optB88-vdW//rev-vdW-DF2 gives the reaction TaF5* → TaF4* + F* on Al-terminated Al3Ta(110) precovered with 2.9 C2H5 per nm² (supercell area of 1.4 nm²) (remark: this method puts whole depositions too far uphill) a reaction energy with each species adsorbed separately of -0.10 eV.
optB88-vdW//rev-vdW-DF2 gives the reaction CH3NCH2* → CH3NCH* + H* on Ni(111) (remark: not checked against measurements) a reaction energy with each species adsorbed separately of -0.38 eV.
rev-vdW-DF2 gives the reaction cyclo[CCH(O)CHCHCH]* + O* → cyclo[C(O)CCHCHCH]* + OH* on Cu(111) (remark: not checked against measurements) a reaction energy with each species adsorbed separately of -0.81 eV.
rev-vdW-DF2//r2SCAN+rVV10 gives the reaction CH3* + H* → CH4(g) (recombinative desorption) at two top atoms that face each other across a trough (Ge-CH3 and Ge-H) on otherwise H-terminated Si(110) (1.25 nm² supercell) (remark: not checked against measurements; a state with two lone dangling bonds may have a lower, spin-polarized form) a reaction energy with products at infinite separation of 1.20 eV, an energy of reaction to the adsorbed products (desorption not included) of 1.10 eV and a product desorption energy of 0.10 eV.
r2SCAN+rVV10//rev-vdW-DF2 gives dissociation of adsorbed Al(CH3)F2 into adsorbed AlF2 and CH3 on the Al-terminated (110) surface of D0₂₃ ZrAl3 (remark: this method puts whole depositions too far uphill) a reaction energy with each species adsorbed separately of 0.61 eV.
RPBE//rev-vdW-DF2 gives *CHCHCHCHCH → *CHCHCH + *C2H2 on the Al-terminated (100) facet of NiAl (remark: not checked against measurements) a reaction energy with each species adsorbed separately of -0.80 eV.
HSE06-D3(BJ)//r2SCAN+rVV10 with a ωB97M-V cluster correction predicts that the reaction CH3(g) + H* → CH4(g) (abstraction by a radical) at a surface Sn atom next to Ge on hydrogen-terminated Ge(001)-2×1 surface (2.56 nm² supercell) (remark: not checked against measurements) has a reaction energy from separated reactants to separated products of -1.92 eV, a reaction energy ΔE, separated reactants → adsorbed products (before desorption) of -2.09 eV and a product desorption energy of 0.16 eV.
rev-vdW-DF2//r2SCAN+rVV10 predicts that the reaction C2H5* + H* → C2H6(g) (recombinative desorption) at two bonded surface atoms (Al-C2H5 and As-H) on otherwise clean AlAs(110) (1.36 nm² cell) (remark: not checked against measurements) has a reaction energy with products at infinite separation of -0.06 eV, an energy of reaction to the adsorbed products (desorption not included) of -0.32 eV and a product desorption energy of 0.26 eV.
rev-vdW-DF2//r2SCAN+rVV10 gives the etch step *NH2 + *NH → *N + NH3(g) (NH3 forming from NH2 and a neighbouring NH; once the site has reacted with 3 HBr) on unpassivated GaN(10-10) surface (cell area 0.99 nm²) (remark: not checked against measurements; other bonds change too; the initial surface may have a lower form) a reaction energy (to the separated products, at the best site found) of 3.14 eV.
HSE06-D3(BJ)//r2SCAN+rVV10 gives the reaction Al(CH3)2* → AlCH3* + CH3* (decomposition of an adsorbed fragment; the group's CH3 moves to a surface Ge atom that is three or more bonds from its site, and its Al atom bonds to a surface Ge atom that is bonded to its site) at neighbouring atoms of two dimers in one row (Ge-Al(CH3)2 and Ge-CH3) on otherwise clean Ge(001)-(2×1) surface (2.56 nm² supercell) (remark: not checked against measurements; the initial surface has a lower form; the surface rearranged as it relaxed) an energy of reaction to the product, lowest-energy site found of -0.52 eV.
rev-vdW-DF2 gives the reaction NH* + O* → OH* + N* on Sc/Si-terminated ScSi(010) (axes c < a < b) (remark: not checked against measurements) a reaction energy with each species adsorbed separately of 0.11 eV.
rev-vdW-DF2 gives the reaction AlH3(N(CH3)3)* → AlH2(N(CH3)3)* + H* on Al/Cu-terminated θ-CuAl2(101) (remark: this method puts whole depositions too far uphill; a bond is so stretched that an adsorbate may be little more than its pieces) a reaction energy with each species adsorbed separately of -0.29 eV.
r2SCAN+rVV10//rev-vdW-DF2 gives O-O bond scission in adsorbed O2 to give 2 O* on Ru(0001) precovered by 5.9 Cl nm⁻² (supercell area of 1.02 nm²) (remark: not checked against measurements) a reaction energy with each species adsorbed separately of -3.58 eV.
rev-vdW-DF2 gives the reaction Ni(CH2CHCH2)(Cp)* → Ni(Cp)* + CH2CHCH2* on Ni/Si-terminated NiSi(010) (axes b < a < c) (remark: this method puts whole depositions too far uphill) a reaction energy with each species adsorbed separately of -1.55 eV.
optB88-vdW//rev-vdW-DF2 predicts that the reaction CCHCHC* → CHCHC* + C* on Rh(100) (remark: not checked against measurements) has a reaction energy with each species adsorbed separately of 0.11 eV.
rev-vdW-DF2 gives Si3H8* → SiH3SiHSiH3* + H* on Si-terminated tetragonal WSi2(112) with 9.6 preadsorbed Si atoms/nm² (supercell area of 1.24 nm²) (remark: not checked against measurements; the surface itself rearranges) a reaction energy with each species adsorbed separately of -0.89 eV.